Simulation summary

wet-etch step in which HF in water breaks the Ga-Sb bond of the GaSb cluster model Ga(OH)2(H2O)-SbH2, 1 M etchant, 3 more waters treated explicitly, bond from the metal to the incoming group forms first by ωB97M-V/SMD//B3LYP-D4 (remark: this method missed its lab check; includes the metal's uptake of water; the metal may hold too few waters) => electronic energy of the second intermediate relative to the separated reactants (with the bond broken and a new group other than water on the metal) -15.0 kJ/mol, electronic energy of TS3 (H transfer) relative to the separated reactants 14.3 kJ/mol
aqueous cleavage of the Si-O bond of SiH-O at a corner of the cage Si4O6, whose other corners bear H (a cluster model of hydrogen silsesquioxane) by water (helped by H3PO4), 1 M etchant, 3 more waters treated explicitly, associative channel by ωB97M-V/SMD//B3LYP-D4 (remark: this method missed its lab check) => E_elec rel. to isolated reactants (2nd intermediate, adduct) -27.2 kJ/mol